DFT results

Compound & Symmetry & Case & Functional & Remark & Result \\
\hline
monoclinic Ga₂O₃ & - & Zn dopant on a Ga site paired with an Al dopant on a Ga site, charge +1, spin 1, on the Ga site with 4 O at a mean 1.84 Å and the Ga site with 6 O at a mean 2.00 Å, about C1 symmetry, nucleus: Al with 6 O at 1.87 to 1.99 Å, part of the defect, 1.97 Å from the atom with the most spin & hybrid DFT (HSE06) & the isotropic part lacks core polarization & aluminum-27 A-tensor principal value closest to zero -7.18 MHz; intermediate-magnitude principal value of the ²⁷Al hyperfine tensor -8.52 MHz; largest-magnitude principal value of the ²⁷Al hyperfine tensor -8.84 MHz \\
TiC & Fm3̄m & vacancy-assisted Sc migration, on Ti's site, paired with a vacancy of Ti & DFT (r2SCAN) & not checked against measurements; an upper bound; a lower path may be missing; activation energies built on it missed their lab check & migration barrier in all three dimensions 6.13 eV; energy of the highest solute–vacancy exchange transition state above the lowest-energy solute–vacancy pair 3.86 eV \\
InGaZnO₄ & P2/m & Ga vacancy paired with a W dopant on an In site, with its cations ordered, on the In site with 6 O neighbours at a mean 2.19 Å, net spin 0 μB at charge 0 and 1 μB at charge -1, in a metastable form at charge 0 & DD-r2SCAN & the same atoms are lower as another defect & configuration-coordinate difference ΔQ between the q = 0 and q = -1 equilibrium geometries 4.35 amu^½ Å; largest atomic displacement between the 0 and -1 charge states 0.39 Å \\
adsorbed Al(C₂H₅)₂(CH₃O) on the Al-terminated ZrAl₃(110) slab in the D0₂₃ structure & - & - & rev-vdW-DF2 & this method missed its lab check on binding energies; some starts fell apart, so it may be short-lived & harmonic ΔG_ads at 200 °C, 10 Pa -0.60 eV; harmonic ΔG_ads at 300 °C, 10 Pa -0.31 eV; harmonic ΔG_ads at 400 °C, 10 Pa -0.01 eV \\
CF₃C(O)₂CHC(CF₃)O* → CHC(CF₃)O* + CF₃C(O)O* on Rh(100) & - & - & r2SCAN+rVV10//rev-vdW-DF2 & not checked against measurements & surface reaction energy ΔE, each adsorbate in its own cell -0.89 eV \\
the reaction SiH2I2* → SiH2I* + I* on Co/Si-terminated CoSi(100) precovered with 1.9 (Cp) per nm² & - & 1.56 nm² cell & RPBE//rev-vdW-DF2 & not checked against measurements; it may split as it lands & surface reaction energy ΔE, each adsorbate in its own cell -0.43 eV \\
Cu diffusion along the coincidence interface of Ru(0001) with N-terminated WC-type TaN(0001) & - & matched at 16:13 surface cells, rotated by 13.9°, TaN strained by 2.2% and 2.2% & DFT (r2SCAN) & this method missed its lab check; an idealized interface; not relaxed in its magnetic state & E_m of the substitutional Cu–Ru vacancy pair along [21̄1̄0] 2.03 eV; E_m of the substitutional Cu–Ru vacancy pair along [011̄0] 2.03 eV \\
zinc-blende SiC & - & H interstitial paired with the Si vacancy, 3C polytype, charge -1, C3v symmetry & HSE06 at r2SCAN's lattice & - & bond length r(H–C) in the defect centre 1.097 Å \\
GaAs & - & Na dopant on a Ga site, in its lowest form at each charge & hybrid DFT (HSE06) & the spin is unsure & acceptor ionization energy (0/-) 0.21 eV; d(E_T − E_V)/dp, 0/-1 level -7 meV/GPa; linear pressure coefficient of E_CBM − ε(0/-1) 124 meV/GPa \\
ordered Mg₀.₁₂₅Zn₀.₈₇₅Se & F4̄3m & Re dopant on a Mg site, an ordered alloy, with the pure elements as reservoirs & hybrid DFT (HSE06) & a hybrid suits this metal reservoir poorly; not checked against measurements & defect formation energy E^f for a mid-gap Fermi level 5.12 eV; most stable charge state with the Fermi level at midgap 1 e; E_f(q = +3, E_F = E_VBM) 3.25 eV; E_f(q = +2, E_F = E_VBM) 3.29 eV; E_f(q = +1, E_F = E_VBM) 3.87 eV; E_f(q = 0, E_F = E_VBM) 5.51 eV \\
Si-Si bond oxidation of SiF₃-Si(SiH₃)₂GeH₃ (SiGe cluster model) by HO₂⁻ in aqueous solution & - & 3 further explicit waters, etchant at 1 mol/L, multistep oxidation & ωB97M-V/SMD//B3LYP-D4 & this method missed its lab check & ΔE_el(separated reactants → reactant complex) -35.8 kJ mol⁻¹; ΔE_elec of the intermediate (adduct) vs. separated reactants -126.2 kJ mol⁻¹; E_el(TS2) − E_el(separated reactants) for Si-O bond formation, Si-Si and O-O bond cleavage and H transfer -82.5 kJ mol⁻¹; ΔE_elec of the product complex vs. separated reactants -651.9 kJ mol⁻¹ \\
amorphous indium-gallium oxide (3:1 In:Ga) & - & O atom (of a hydroxyl; neighbours In at 2.13 Å (which has 6 O), Ga at 2.20 Å (5 O), In at 2.25 Å (6 O); H at 0.974 Å; 0.97 Å from the defect) at interstitial H (charge +1; as a hydroxyl; nearest metals Ga at 2.2 Å, In at 2.6 Å, In at 2.6 Å, In at 2.7 Å and In at 2.7 Å), 1 eV broadening, energy scale calibrated to ZnO's measured peak & r2SCAN with a full core hole & such values missed their lab check; a learned potential made the glass & E_onset (O K-edge, σ = 0.25 Mb) 533.37 eV; O K-edge XAS centroid (528–548 eV) 539.78 eV; O K-edge NEXAFS peak position (1st of 5) 535.4 eV; O K-edge XAS peak position (peak 2 of 5) 537.5 eV; O K-edge absorption peak energy (3rd of 5 peaks) 540.0 eV; energy position of peak 4 of 5 in the O K-edge X-ray absorption near-edge structure 542.0 eV \\
amorphous indium-gallium oxide (2:1 In:Ga) & - & In atom (bonded to 6 O; 3.63 Å from the defect) at an O vacancy with one H 2.6 Å away (charge -1; as H on metal; the missing O was bonded to 3 In and 1 Ga; the metals nearest to the vacant site are In at 1.7 Å, Ga at 2.2 Å, In at 2.2 Å, Ga at 2.5 Å and Ga at 3.5 Å) & HSE06 on r2SCAN geometries & such values missed their lab check, which had only other elements; a learned potential made the glass; metals trap two of the electrons, and in HSE06 such forms are almost never as stable as charge +1; the sign means little, as η is near 1 & ¹¹⁵In quadrupolar coupling constant C_Q 81 MHz \\
free-standing rutile (P42/mnm) TiO₂(110) slab with 6 cation layers & - & 2×1 cell, bare, doped with 2 Al for Ti and 1 O vacancy per 38 Å² cell, dopants in the outermost cation layer & r2SCAN on r2SCAN+rVV10 geometries & the same calculation in r2SCAN+rVV10 missed its lab check & segregation energy E_seg relative to the slab centre (negative = favourable) -0.083 eV per Al \\
Ge & - & Ge vacancy paired with a substitutional S impurity, at the measured lattice, charge 0, atom: Ge with 1 S at 2.42 Å and 3 Ge at 2.45 to 2.48 Å, 2.4 Å from the defect & HSE06 ΔSCF on r2SCAN geometries & such values missed their lab check; the ground state's spin is unsure; one k-point can split like atoms by about 0.3 eV & Ge 2p core-level shift relative to the perfect crystal 0.64 eV \\
zinc blende Al0.67Sc0.33N with Zn on 8.33% of the cation sites and Hf on 8.33% of the cation sites & - & stress-free, one quasi-random Al24Sc16Hf4Zn4N48 cell & r2SCAN+rVV10 & - & CN_eff(Al) 4.0; average first-shell bond length of Al 1.915 Å; CN_eff(Sc) 3.9; average first-shell bond length of Sc 2.075 Å; CN_eff(Zn) 3.9; average first-shell bond length of Zn 2.057 Å \\